When Ca/Hf co-doped SrTiO$_{3}$ perovskite (1 Ca replacing Sr and 1 Hf replacing Ti per 8 f.u.) (one quasi-random cell, stress-free, space group P1, pseudocubic axes a ≤ b ≤ c) is calculated with r2SCAN+rVV10 (remark: this method missed its lab check; the perovskite cell's tilts and polarity may come from its cation order; the cell is polar, so this may be a frozen ferroelectric's response; omits the quantum motion that keeps real SrTiO3 non-polar), the soft-mode frequency along a is 100 cm-1, the soft-mode frequency along b is 83 cm-1, the soft-mode frequency along c is 69 cm-1, the soft-mode share of the ionic permittivity along a is 0.08, the soft-mode share of the ionic permittivity along b is 0.26 and the soft-mode share of the ionic permittivity along c is 0.12.
We ran r2SCAN+rVV10 on anatase TiO$_{2}$ co-doped with 1 Nd and 1 Ta on Ti sites per 8 formula units (lowest arrangement found, stress-free, space group P1, the ideal anatase cell's axes a ≤ b) (remark: this method missed its lab check; the cell is polar, so this may be a frozen ferroelectric's response) and found that its soft-mode frequency along a is 138 cm-1, its soft-mode share of the ionic permittivity along a is 0.10, its soft-mode share of the ionic permittivity along b is 0.14 and its soft-mode share of the ionic permittivity along c is 0.10.
When rock-salt MgO with 1 Al for Mg and 1 N for O in 16 formula units (lowest arrangement found, stress-free, space group I4mm, pseudocubic axes a ≤ b ≤ c) is calculated with LDA (remark: the same calculation in r2SCAN+rVV10 missed its lab check), the soft-mode frequency along a is 231 cm-1, the soft-mode frequency along b is 372 cm-1, the soft-mode frequency along c is 372 cm-1, the soft-mode share of the ionic permittivity along a is 0.18, the soft-mode share of the ionic permittivity along b is 0.30 and the soft-mode share of the ionic permittivity along c is 0.30.
We ran LDA on rutile TiO2 with 1 Pb for Ti and 2 F for O in 16 formula units (lowest arrangement found, stress-free, space group C2, the ideal rutile cell's axes a ≤ b) (remark: the same calculation in r2SCAN+rVV10 missed its lab check; the rutile cell can't hold a distortion that may lower it; undoped rutile TiO2 comes out much too soft) and found that its soft-mode frequency along a is 65 cm-1, its soft-mode frequency along b is 65 cm-1 and its soft-mode frequency along c is 73 cm-1.
We ran r2SCAN+rVV10 on anatase TiO$_{2}$ co-doped with 2 In and 1 Mo on Ti sites per 16 formula units (lowest arrangement found, stress-free, space group C2, the ideal anatase cell's axes a ≤ b) (remark: this method missed its lab check; functionals disagree on whether it's polar; the cell is polar, so this may be a frozen ferroelectric's response) and found that its soft-mode frequency along a is 108 cm-1, its soft-mode frequency along b is 108 cm-1, its soft-mode frequency along c is 311 cm-1, its soft-mode share of the ionic permittivity along a is 0.11, its soft-mode share of the ionic permittivity along b is 0.11 and its soft-mode share of the ionic permittivity along c is 0.31.
When RP-phase Sr$_{5}$Ti$_{4}$O$_{13}$ co-doped with 1 La at the Sr site and 1 Sc at the Ti site per 2 f.u. (lowest arrangement found, stress-free, space group P1, the ideal Ruddlesden-Popper cell's axes a ≤ b) is calculated with r2SCAN+rVV10 (remark: this method missed its lab check; the cell is polar, so this may be a frozen ferroelectric's response), the soft-mode frequency along a is 32 cm-1, the soft-mode frequency along b is 41 cm-1, the soft-mode frequency along c is 184 cm-1, the soft-mode share of the ionic permittivity along a is 0.48, the soft-mode share of the ionic permittivity along b is 0.11 and the soft-mode share of the ionic permittivity along c is 0.21.